Calculated properties

Ta₂AlC (space group P6₃/mmc, No. 194), Co diffusion by exchange with a vacancy, substituting for Al, as a complex with a vacant Al site | r2SCAN (remark: not checked against measurements; a lower path may be missing; activation energies built on it missed their lab check) | migration barrier (within the (001) plane): 0.86 eV | top of the highest hop in which the guest moves (above the lowest guest-vacancy pair): 0.86 eV
the gas-phase reaction BiH2(NiPr2) → BiH + HNiPr2 | ωB97M(2)//PBE0-D3(BJ) (remark: not checked against measurements; the products need a change of spin) | activation enthalpy at 298 K (one step): 127.6 kJ/mol
SiC (space group P6₃mc, No. 186), Si PKA, 4H polytype, single trajectory of a 24.8 eV PKA on one of the inequivalent sites, coordinated by 4 C, 192-atom supercell at 0 K, recoil direction about 3° from [101̄0] and 17° from the direction to a bonded neighbor, impact parameter 0.5 Å with the C atom 1.8 Å ahead | r2SCAN molecular dynamics | time of the highest potential energy: 39.3 fs | distance of the struck atom from its site (at the highest potential energy): 1.59 Å | closest C-C approach in the cell: 1.15 Å | closest C-Si approach in the cell: 1.33 Å | closest Si-Si approach in the cell: 2.18 Å
head-to-tail 90° (101) domain wall in tetragonal PbTiO₃ containing a substitutional Ta_Ti defect, DW area 89 Å² per defect, defect charge state +1, frac. coords. (0.5, 0.5, 0.5) in the nonpolar parent cell | r2SCAN on r2SCAN+rVV10 geometries (remark: not checked against measurements; a lower bound) | barrier for the same area of wall without the defect: 0.047 eV
amorphous In-Zn mixed oxide with a molar In-to-Zn ratio of 1:1, O atom (neighbours In at 2.05 Å (which has 5 O), In at 2.05 Å (5 O), In at 2.08 Å (6 O)), pristine structure from quench run 2, 1 eV line broadening, absolute energy scale set by the measured peak of ZnO | LAK with a full core hole on r2SCAN geometries (remark: not checked against measurements; a learned potential made the glass) | peak cross-section of the O K-edge absorption (1st of 3 peaks): 0.87 Mb | peak cross-section of the O K-edge absorption (2nd of 3 peaks): 0.78 Mb | peak cross-section of the O K-edge absorption (3rd of 3 peaks): 0.40 Mb
clean Ru(0001), reaction [C2H5S]* + HfCp(NMe2)3 → NMe2* + [C2H5S]Hf(C5H5)(NMe2)2 (HfCp(NMe2)3 = (cyclopentadienyl)tris(dimethylamido)hafnium) at a full inhibitor layer of ethanethiol (bound by EtSH → C2H5S* + ½ H2; 6.3 per nm²), 1.57 nm² supercell | rev-vdW-DF2//r2SCAN+rVV10 (remark: not checked against measurements; a structure isn't fully relaxed; an inhibitor lifts off the surface, over an unknown barrier; from a constrained structure, not a true saddle) | transition-state energy (relative to the separated reactants): 5.06 eV | activation barrier (from the adsorbed state): 5.60 eV
Rh monomer on bare InP(110) | transition-state theory on HSE06//r2SCAN+rVV10 with r2SCAN+rVV10's prefactor (remark: the same calculation in r2SCAN+rVV10 missed its lab check on barriers; it lies within the top layers, so is no ordinary adatom) | rate per path of hopping in the second easiest direction (25 °C): 1.1e-07 s⁻¹ | rate per path of hopping in the second easiest direction (100 °C): 0.00084 s⁻¹ | rate per path of hopping in the second easiest direction (250 °C): 22 s⁻¹ | rate per path of hopping in the second easiest direction (400 °C): 6000 s⁻¹
clean Cu(111), reaction HfCl4 → HfCl3* + Cl* at a full inhibitor layer of 1,2,4-triazole (bound by triazole → C2H2N3* + ½ H2; 5.4 per nm²), 1.48 nm² supercell | r2SCAN+rVV10 (remark: not checked against measurements; from a constrained structure, not a true saddle; the inhibitors move aside, over an unknown barrier) | transition-state energy (relative to the separated reactants): -1.39 eV | activation barrier (from the adsorbed state): 0.28 eV | shift of the transition-state energy by the inhibitor (inhibited less uninhibited surface, each at its best site): -0.28 eV